With revPBE0, we obtain for ordered HgS₀.₂₅Se₀.₅Te₀.₂₅ (space group I-42m) (remark: doubtful: it includes the strain energy of another functional's geometry) an energy relative to the P-4m2 ordering of 2.037 meV per atom.
Calculations on ordered InP₀.₂₅As₀.₂₅Sb₀.₅ (space group I-42m) with DFT-LDA (remark: doubtful: it includes the strain energy of another functional's geometry) yield an energy relative to the P-4m2 ordering of -6.681 meV per atom.
Calculations on ordered Cs₀.₅K₁.₅S (space group I-42d) with vdW-DF-C09 (remark: doubtful: it includes the strain energy of another functional's geometry) yield an energy relative to the P-4m2 ordering of -3.508 meV per atom.
Calculations on Rb2CaMgSb2 (space group Ima2) with DFT (PBEsol) yield an energy relative to the P-4m2 ordering of 6.774 meV per atom.
With DFT-LDA, we obtain for ZrTiMn2Co2 (space group Pc) (remark: doubtful: it includes the strain energy of another functional's geometry) an energy relative to the P-4m2 ordering of -15.26 meV per atom.
Calculations on ordered Cs₁.₅Rb₀.₅Se (space group Fmmm) with DFT-LDA (remark: doubtful: it includes the strain energy of another functional's geometry) yield an energy relative to the P-4m2 ordering of -1.191 meV per atom.
With DFT (PBEsol), we obtain for CdBaCs₂As₂ (space group C2) an energy relative to the P-4m2 ordering of 2.590 meV per atom.